Computed values

Within LAK on r2SCAN geometries, an In atom (neighbours O at 2.05, 2.07, 2.10, 2.17 and 2.35 Å; nearest metal Zn at 2.91 Å; 4.66 Å from the defect) at interstitial H (charge 0; as H on metal; nearest metals Zn at 1.7 Å, Ga at 2.0 Å, Zn at 3.3 Å, Zn at 3.7 Å and In at 3.7 Å) in amorphous InGaZnO4 of low density (4.75 g/cm³) (remark: a learned potential made the glass; the structure isn't a minimum in HSE06; this form is never the stable one in HSE06) is found to have a s-orbital spin population in the atom's PAW sphere of -0.002 electrons, an α minus β p-electron population in the atom's PAW sphere of -0.003 electrons and a local d spin magnetization in the PAW sphere of 0.002 electrons.
Within rev-vdW-DF2, the band of the rock of SiH3 bonded to C (the higher in wavenumber of 2 such; 2 modes per cell) at the reacting site after the step SiH4(g) → SiH3* + H* (at the two atoms of one dimer (bare Si and bare C)) on clean Si(001)-(2×1) surface (cell area 2.4 nm²) (remark: the product may have lower forms) is found to have an intensity-weighted band center in the harmonic approximation of 686 cm-1.
gaseous Mo(MeCp)(CO)⁺ (cation of: carbonyl(methylcyclopentadienyl)molybdenum) was studied in ωB97M-V//ωB97X-D3(BJ), where its 2S+1 (ground state) equals 3.
The ligand transfer O* + SiF4 → O-SiF3* + F*, which hands F to a top Zn atom (originally bonded to 3 O) on bare wurtzite ZnO(10-10) (1.34 nm² cell) was studied in rev-vdW-DF2//r2SCAN+rVV10 (remark: not checked against measurements), where its E_ads before reaction (negative = bound) equals -1.51 eV and its energy of reaction, separated reactants to product equals -1.12 eV.
gaseous ScBr2I was studied in ωB97X-D3(BJ), where its μ_tot equals 0.20 D.
Within r²SCAN, a Ga atom (bonded to 4 O; 3.17 Å from the defect) at interstitial H (charge +1; as a hydroxyl; nearest metals Ga at 2.4 Å, Zn at 2.4 Å, Zn at 2.4 Å, Zn at 2.7 Å and Zn at 2.9 Å) in amorphous gallium-zinc oxide (1:2 Ga:Zn) (remark: not checked against measurements; a learned potential made the glass; includes a lasting rearrangement of the glass; without the cell's charged background, about 0.2 eV higher per unit of positive charge; with the core hole its sign may differ) is found to have a Ga 1s binding energy shift in the initial-state approximation, relative to the Ga mean in the pristine film of 0.12 eV and an initial-state ΔBE(Ga 1s) vs. the same atom without the defect of 0.16 eV.
Within rev-vdW-DF2, the bond-breaking step CHCHC* → CCHC* + H* on iodine-precovered rhodium (111), 4.0 I nm⁻² (surface cell area 1.01 nm²) is found to have a C-H separation at the saddle point for the dissociating bond of 1.65 Å, an abs(ν_imag) at the TS, rigid slab of 796 cm-1, a Q_ads^TS (Bader, net) of -0.57 e and a zero-point vibrational energy correction to the forward reaction barrier of -0.15 eV.
Within rev-vdW-DF2//r2SCAN+rVV10, tricarbonyl(1,3-cyclohexadiene)ruthenium adsorbed on hydroxylated α-Al2O3(0001), with 15.3 bridging OH per nm² (adsorbed as the whole molecule, 0.73 per square nanometre) (remark: not checked against measurements) is found to have an E_ad (negative values indicate attraction to the surface) of -0.64 eV.
A Zn atom (neighbours O at 2.00, 2.01, 2.05, 2.07 and 2.30 Å; H at 1.75 Å; nearest metal Ga at 2.99 Å; 1.75 Å from the defect) at interstitial H (charge 0; as H on metal; nearest metals Zn at 1.7 Å, Ga at 2.1 Å, Ga at 2.6 Å, Ga at 2.7 Å and Ga at 3.1 Å) in amorphous In-Ga-Zn oxide (In:Ga:Zn = 1:4:1) was studied in LAK on r2SCAN geometries (remark: a learned potential made the glass; the isotropic part lacks core polarization; this form is never the stable one in HSE06), where its zinc-67 isotropic hyperfine constant equals -11.7 MHz, its smallest-magnitude principal component of the zinc-67 hyperfine interaction equals 11.2 MHz, its principal ⁶⁷Zn HFCC (middle in magnitude) equals -20.5 MHz and its zinc-67 principal hyperfine parameter A of largest magnitude equals -25.9 MHz.
Within GGA-PBEsol, P42/nmc-phase ZrO₂ with 12.5% La and 6.25% Ce cation substitution, compensated by vacancies on 3.12% of the O sites (cell and ions relaxed to zero stress, single Zr₂₆La₄Ce₂O₆₂ SQS cell) (remark: not checked against measurements; the tetragonal cell is distorted, and is tetragonal only on average) is found to have a min(a_pc, b_pc, c_pc) of 5.166 Å, an intermediate edge length of the pseudocubic cell of 5.193 Å and a max(a_pc, b_pc, c_pc) of 5.208 Å.
Within r2SCAN-D4//rev-vdW-DF2, solid Ga(dmap)2Cl (molecular crystal, space group P-1, 2 formula units per primitive cell) (remark: the same calculation in rev-vdW-DF2 missed its lab check on differences between like compounds) is found to have an energy of sublimation in the static-lattice approximation of 106.8 kJ/mol, a heat of sublimation at 298 K of 102.3 kJ/mol and a static sublimation energy (D4 dispersion term only) of 63.7 kJ/mol.
the aqueous cleavage of the Si-C bond of Si(OSiH3)2(OH)-CH3 (a cluster model of a low-k organosilicate) by HF2⁻ (3 further explicit waters, etchant at 1 mol/L, associative path) was studied in B3LYP-D4/C-PCM (remark: this method missed its lab check), where its Gibbs energy change at 25 °C on going from the structure at the foot of the ωB97M-V barrier to the one at its top equals 186.2 kJ/mol.
Within BEEF-vdW on rescaled rev-vdW-DF2 geometries, one hafnium atom incorporated on the ruthenium sublattice of RuAl at 1.3 Å below the aluminum-terminated (100) face (remark: the same calculation in rev-vdW-DF2 missed its lab check on pure metals) is found to have a substitution energy E_sub (Hf on the Ru site, elemental solid reference states) of 1.24 eV and an energy of segregation from the corresponding site 4.3 Å deep to this site (negative if favorable) of 1.06 eV.
gas-phase dissociative attachment (e + SnF(NH₂) → NH₂ + SnF⁻) was studied in r2SCAN-D4//ωB97X-D3(BJ) (remark: not checked against measurements), where its thermochemical threshold E_th(0 K) equals 2.01 eV.
H2 adsorbed on a full inhibitor layer of bis(dimethylamino)dimethylsilane (bound by SiMe2(NMe2)2 + H* → SiC4H12N* + C2H7N; 1.7 per nm²) on amorphous HfO₂ surface bearing 6.7 OH groups per nm² (1.19 nm² surface unit cell, gas-phase pressure of 10 Pa) was studied in transition-state theory on r2SCAN+rVV10 (remark: this method missed its lab check on layers' densities and losses; one patch of a glass that a learned potential made), where its common logarithm of the fraction of sites occupied by the intact molecule at equilibrium at 250 °C, disregarding reactions equals -7.1.
monoclinic (P21/c) Hf0.5Zr0.5O2 with La on 6.25% of the cation sites and compensating vacancies on 1.56% of the O sites (clamped to the polar phase's (001) plane at +1% biaxial strain, in its own lowest orientation, one quasi-random Hf15Zr15La2O63 cell) was studied in GGA-PBEsol (remark: not checked against measurements), where its min(a_pc, b_pc, c_pc) equals 5.111 Å, its intermediate edge length of the pseudocubic cell equals 5.252 Å and its max(a_pc, b_pc, c_pc) equals 5.324 Å.
Within HSE06, H interstitial defect in amorphous In₂O₃ (site with 3 In neighbours, averaged over 3 sites) (remark: a learned potential made the glass; probably too shallow; leaves out levels buried in the valence band) is found to have a filled Kohn-Sham defect level of H relative to the conduction band minimum (CBM) in the -1 charge state of -1.61 eV.
Within transition-state theory on optB88-vdW//r2SCAN+rVV10, the reaction [C5H4N]* + Hf(MeCp)2Me(OMe) → Me* + [C5H4N]Hf(MeCp)2(OMe)* (Hf(MeCp)2Me(OMe) = methoxo(methyl)bis(methylcyclopentadienyl)hafnium) at a full inhibitor layer of pyridine (bound by pyridine → C5H4N* + ½ H2; 4.7 per nm²), less one molecule per cell, on bare Cu(111) slab (1.48 nm² surface unit cell, gas-phase pressure of 10 Pa) (remark: not checked against measurements; from a constrained structure, not a true saddle; the final products' energy is unknown; with estimated vibrations) is found to have a lg(r_net / s⁻¹) per site, competing pathways excluded, T = 150 °C of -19.3, a lg(r_net / s⁻¹) per site, competing pathways excluded, T = 250 °C of -16.0 and a lg(r_net / s⁻¹) per site, competing pathways excluded, T = 350 °C of -13.8.
Within r2SCAN+rVV10, the reaction [C6H17N2Si]* + RuCpEt(CO)2 → [C6H17N2Si]Ru(C5H5)Et(CO)* + CO (RuCpEt(CO)2 = dicarbonyl(cyclopentadienyl)(ethyl)ruthenium) at a full inhibitor layer of bis(dimethylamino)dimethylsilane (bound by SiMe2(NMe2)2 → SiC6H17N2* + ½ H2; 1.9 per nm²) on bare Ru(0001) slab (1.57 nm² supercell) (remark: an unconfirmed saddle) is found to have a net Bader charge of the reacting N atom at the TS of -1.43 e, a net Bader charge of the reacting Ru atom at the TS of 0.83 e and a net Bader charge of the reacting C atom at the TS of 1.08 e.
the aqueous cleavage of the In-O bond of In(OH)F(H2O)-OIn(OH)2(H2O) (a cluster model of In2O3) by OH⁻ (3 further explicit waters, etchant at 1 mol/L, hydrolysis) was studied in PBE0-D3(BJ)/SMD//B3LYP-D4 (remark: this method missed its lab check; includes the metal's uptake of water; the metal may hold too few waters; forms with a further bridge, which can be much lower, were left out), where its reactant-complex free energy at 25 °C, referenced to the free reactants equals -65.9 kJ/mol, its free energy change from the separate reactants to the In-O bond-breaking transition state at 25 °C equals -36.8 kJ/mol and its product-complex free energy at 25 °C, referenced to the free reactants equals -52.1 kJ/mol.
the gas-phase dissociation Zr(MeCp)(OMe)⁺ → Zr(MeCp)⁺ + OCH3 was studied in ωB97M-V//ωB97X-D3(BJ) (remark: not checked against measurements), where its ΔE_diss(0 K) equals 4.95 eV.
Within transition-state theory on rev-vdW-DF2//r2SCAN+rVV10, the reaction aniline → NHPh* + H* (by N-H scission) on bare Mo(110) slab (1.12 nm² surface unit cell, gas-phase pressure of 10 Pa) (remark: this method missed its lab check on sticking probabilities; assumes that the H is carried off) is found to have a lg(r_net / s⁻¹) per site, competing pathways excluded, T = 150 °C of 4.2, a lg(r_net / s⁻¹) per site, competing pathways excluded, T = 250 °C of 4.4, a lg(r_net / s⁻¹) per site, competing pathways excluded, T = 350 °C of 4.3 and a lg(r_net / s⁻¹) per site, competing pathways excluded, T = 450 °C of 4.3.
gaseous PHF2 (name: difluorophosphine) was studied in ωB97M-V//ωB97X-D3(BJ), where its vertical ionization energy equals 10.91 eV.
Within r2SCAN+rVV10, the band of the bend of CH bonded to two C and Hf (mixed with the C-C stretch of CH bonded to two C and Hf; the 3rd highest in wavenumber of 6 such; 2 modes per cell) at the reacting site after the step O-H* + O-Hf(C5H5)(NMe2)2* → (O)2Hf(C5H5)(NMe2)* + HNMe2 (earlier: HfCp(NMe2)3 binds at O-H and loses NMe2 as HNMe2) on amorphous SiO₂ slab bearing 4.1 OH per square nanometer of surface (cell area 1.5 nm²) (remark: one small patch, and a learned potential made the glass; the product may have lower forms) is found to have a participation of the named motion in the band of 76 %.
An O atom (bonded to 2 In, 1 Ga and 1 Zn; 3.72 Å from the defect) at interstitial H (charge -1; as a hydroxyl; nearest metals Ga at 2.3 Å, Zn at 2.4 Å, Zn at 2.5 Å, Ga at 2.6 Å and In at 2.8 Å) in amorphous In-Ga-Zn-O (In:Ga:Zn = 1:1:2) was studied in r²SCAN (remark: not checked against measurements; a learned potential made the glass; metals trap two of the electrons, and in HSE06 such forms are almost never as stable as charge +1; includes a lasting rearrangement of the glass; without the cell's charged background, about 0.2 eV higher per unit of positive charge; with the core hole its sign may differ), where its O 1s binding energy shift in the initial-state approximation, relative to the O mean in the pristine film equals -0.09 eV and its initial-state ΔBE(O 1s) vs. the same atom without the defect equals -0.16 eV.
Within rev-vdW-DF2, Hf(CH3)Cp adsorbed on Hf/N-terminated HfN(100) (remark: the program warned about an electronic state) is found to have a total net Bader charge summed over the adsorbate atoms of -0.15 e, a ΔΦ upon adsorption (1 adsorbate per 1.03 nm²) of 0.14 eV and a harmonic ν_max of the adsorbate of 3150 cm-1.
Within r²SCAN, a Ga atom (neighbours O at 1.84, 1.88, 1.93 and 1.95 Å; nearest metal In at 2.97 Å; 1.8 Å from the defect) at an O vacancy (charge +1; the missing O was bonded to 1 In, 2 Ga and 1 Zn; nearest metals Ga at 1.8 Å, Ga at 1.9 Å, In at 2.2 Å, Zn at 2.2 Å and In at 3.7 Å) in amorphous In-Ga-Zn-O (In:Ga:Zn = 2:1:1) (remark: not checked against measurements; a learned potential made the glass; this method's Ga and In couplings were 30 to 70% too small in two measured radicals; the isotropic part lacks core polarization; this form is never the stable one in HSE06) is found to have an a_iso for ⁶⁹Ga of 322 MHz, a gallium-69 principal hyperfine value of least magnitude of 299 MHz, a principal ⁶⁹Ga hyperfine coupling constant of intermediate magnitude of 303 MHz and a principal ⁶⁹Ga hyperfine coupling constant of largest magnitude of 363 MHz.
Within LAK on r2SCAN geometries, an O atom (bonded to 1 In, 1 Ga and 1 Zn; to 1 Ga and 2 Zn without the defect; 2.57 Å from the defect) at an O vacancy (charge +2; the missing O was bonded to 2 In, 1 Ga and 1 Zn; nearest metals In at 2.2 Å, Ga at 2.3 Å, In at 2.3 Å, Zn at 2.9 Å and Zn at 3.4 Å) in amorphous In-Ga-Zn-O (In:Ga:Zn = 2:1:3) (remark: such values missed their lab check; a learned potential made the glass; includes a lasting rearrangement of the glass) is found to have a ¹⁷O quadrupolar coupling constant C_Q of 4.86 MHz.
A Mo atom (bonded to 2 O and 2 Cl, and to 2 W of the surface) of intact adsorbed MoO2Cl2 on W(110) (clean surface) (coverage 0.88 × 10¹⁴ cm⁻²) was studied in RPBE ΔSCF on r2SCAN+rVV10 geometries (remark: its lab check passed, but had no case like this; partly dissociated, with a bond stretched by over 18%; its calibration, in a metal, may not carry over; at best metastable, as a reacted form is lower; less sure for a transition metal in a compound), where its Mo 3d5/2 core-level binding energy (CLBE, Fermi-level reference, aligned to one measured peak) equals 228.11 eV.
Pt on Al's site paired with one Al vacancy in PtAl2 in Fm-3m was studied in GGA-PBEsol (remark: the same calculation in r2SCAN missed its lab check on diffusion in compounds; its lowest form is 2 × Al vacancy plus Pt interstitial), where its effective formation energy at 300 °C and exact stoichiometry equals 4.11 eV.
Within CCSD(T)//PBE0-D3(BJ), the gas-phase reaction MoCl4 → MoCl3 + Cl is found to have a reaction enthalpy for bond cleavage at 298 K of 319.0 kJ/mol.
Within PBE0-D3(BJ)//ωB97X-D3(BJ), the gas-phase ion-pair formation e⁻ + Pt(CO)4 → Pt(CO)3⁻ + CO⁺ + e⁻ (remark: not checked against measurements) is found to have a thermochemical threshold E_th(0 K) of 13.29 eV.